Compound  Symmetry  System  Method  Result
zinc-blende cadmium sulfide  -  titanium-for-cadmium substitution (Ti_Cd), 1 of 16 replaced  DFT-r2SCAN  lattice constant a 5.874 Å; mean distance from the doped site to its 4 nearest neighbours 2.459 Å; change in volume per atom -0.458 %
ruthenium dinitride  Pnnm  copper-for-ruthenium substitution (Cu_Ru), 1 of 8 replaced  DFT-r2SCAN  lattice constant a 4.038 Å; lattice constant b 4.872 Å; lattice constant c 2.749 Å; mean distance from the doped site to its 6 nearest neighbours 2.127 Å; change in volume per atom 0.397 %
Pt5Ni4Cu  P4/mmm  -  DFT-PBEsol  lattice constant a 2.689 Å; lattice constant c 17.89 Å
AlCuTi  Imma  gallium-for-aluminum substitution (Ga_Al), 1 of 12 replaced  DFT-r2SCAN  lattice constant a 4.946 Å; lattice constant b 5.074 Å; lattice constant c 6.910 Å; mean distance from the doped site to its 6 nearest neighbours 2.501 Å; change in volume per atom -0.174 %
SnInCu  R-3m  -  DFT-r2SCAN  lattice constant a 4.494 Å; lattice constant c 21.99 Å; density 7.696 g/cm³; mean distance to the nearest neighbour 2.730 Å; shortest distance between two atoms 2.723 Å
Al₄IrFe₃  P4/mmm  -  DFT-PBEsol  lattice constant a 4.086 Å; lattice constant c 5.762 Å; density 8.073 g/cm³; mean distance to the nearest neighbour 2.484 Å; mean distance from Ir to its 8 nearest neighbours 2.532 Å
Fe₂Yb  P6₃/mmc  -  DFT-PBEsol  lattice constant a 4.956 Å; lattice constant c 8.089 Å
Sc2Al3N5  Imm2  -  DFT-r2SCAN  lattice constant a 3.221 Å; lattice constant b 16.73 Å; lattice constant c 4.414 Å
scandium niobate  C2/c  -  DFT-HSE06  lattice constant a 6.796 Å; lattice constant b 10.57 Å; lattice constant c 4.931 Å; density 5.114 g/cm³; mean distance to the nearest neighbour 1.919 Å; β of the conventional cell 132.3 °
TiIn₃Sc₃Se₈  R-3m  cadmium-for-indium substitution (Cd_In), 1 of 6 replaced  DFT-r2SCAN  lattice constant a 7.705 Å; lattice constant c 22.22 Å; mean distance from the doped site to its 6 nearest neighbours 2.962 Å; change in volume per atom -2.174 %
Cd₃Ag₃Mg₂  P-6m2  gold-for-cadmium substitution (Au_Cd), 1 of 9 replaced  DFT-r2SCAN  lattice constant a 5.995 Å; lattice constant c 4.811 Å; mean distance from the doped site to its 12 nearest neighbours 2.950 Å; change in volume per atom -1.102 %
NiLaO₃  R-3c  calcium-for-nickel substitution (Ca_Ni), 1 of 8 replaced  DFT-r2SCAN  lattice constant a 5.526 Å; lattice constant c 13.18 Å; mean distance from the doped site to its 6 nearest neighbours 2.149 Å; change in volume per atom 3.191 %
Sn₂SrSe₃  P-3m1  -  DFT-PBEsol  lattice constant a 4.284 Å; lattice constant c 10.53 Å; density 5.575 g/cm³; mean distance to the nearest neighbour 3.021 Å; shortest distance between two atoms 3.000 Å
Zn₃CdSe₂Te₂  Pmm2  arsenic-for-selenium substitution (As_Se) (next to 4 Zn), 1 of 8 replaced  DFT-r2SCAN  lattice constant a 4.208 Å; lattice constant b 4.248 Å; lattice constant c 12.08 Å; mean distance from the doped site to its 4 nearest neighbours 2.411 Å; change in volume per atom -0.244 %
ZnHfMg  P4/nmm  -  DFT-r2SCAN  lattice constant a 3.277 Å; lattice constant c 10.70 Å; density 7.750 g/cm³; mean distance to the nearest neighbour 2.827 Å; shortest distance between two atoms 2.799 Å
SnZn₄Ag₃Sr₂  P-4m2  -  DFT-r2SCAN  lattice constant a 4.473 Å; lattice constant c 11.06 Å